Computed values

Within hybrid DFT (HSE06), a S_Ge-V_Ge pair in Ge (at the measured lattice, charge +1, spin 1/2, about Cs symmetry, nucleus: Ge with 3 Ge at 2.47 to 2.54 Å, 3.52 Å from the atom with the most spin, mean of 2 alike) (remark: probably depends on the cell's size; sensitive to the k-mesh; the isotropic part lacks core polarization) is found to have an isotropic ⁷³Ge hyperfine constant of -37.5 MHz and an anisotropic ⁷³Ge hyperfine coupling constant b (A∥ = a + 2b) of -2.03 MHz.
Within r2SCAN on HSE06 geometries, a Ge_Al-V_Al pair in AlN (charge -1, spin 1/2, about Cs symmetry, nucleus: Ge with 4 N at 1.79 to 1.91 Å, part of the defect, 4.9 Å from the atom with the most spin) (remark: the isotropic part lacks core polarization) is found to have an isotropic ⁷³Ge hyperfine constant of -0.11 MHz and an anisotropic ⁷³Ge hyperfine coupling constant b (A∥ = a + 2b) of -0.06 MHz.
Within r2SCAN on HSE06 geometries, As on Ge's site next to As on Ge's site in rutile GeO2 [P42/mnm] (charge +1, spin 1/2, about C2v symmetry, nucleus: Ge with 6 O at 1.85 to 1.92 Å, 2.87 Å from the atom with the most spin) (remark: this charge is never the stable one; the isotropic part lacks core polarization) is found to have an isotropic ⁷³Ge hyperfine constant of -28.1 MHz and an anisotropic ⁷³Ge hyperfine coupling constant b (A∥ = a + 2b) of -0.05 MHz.
Within DD-PBE0 on HSE06 geometries, a S_Si center in zinc-blende Si₀.₅Ge₀.₅ (an ordered alloy, charge +1, spin 1/2, about Td symmetry, nucleus: Ge with 3 Si at 2.39 Å and 1 S at 2.51 Å, with the most spin, mean of 4 alike) (remark: the isotropic part lacks core polarization) is found to have an isotropic ⁷³Ge hyperfine constant of -15.6 MHz and an anisotropic ⁷³Ge hyperfine coupling constant b (A∥ = a + 2b) of -5.59 MHz.
Within r2SCAN on HSE06 geometries, a Ge_La-N_O pair in hexagonal La₂O₃ (charge +1, spin 1/2, on the O site with 4 La at a mean 2.39 Å, about C1 symmetry, nucleus: Ge with 3 O at 1.78 to 1.82 Å and 1 N at 1.83 Å, part of the defect, 1.83 Å from the atom with the most spin) (remark: this charge is never the stable one; the isotropic part lacks core polarization) is found to have an isotropic ⁷³Ge hyperfine constant of 21.7 MHz and an anisotropic ⁷³Ge hyperfine coupling constant b (A∥ = a + 2b) of -0.61 MHz.
Within PBEsol on HSE06 geometries, a Ge_Al-N_O pair in corundum (Al₂O₃) (charge -1, spin 1/2, about C1 symmetry, nucleus: Ge with 1 N at 1.79 Å and 4 O at 1.98 to 2.21 Å, part of the defect and with the most spin) (remark: this charge is never the stable one; the isotropic part lacks core polarization) is found to have an isotropic ⁷³Ge hyperfine constant of -1182 MHz and an anisotropic ⁷³Ge hyperfine coupling constant b (A∥ = a + 2b) of -10.1 MHz.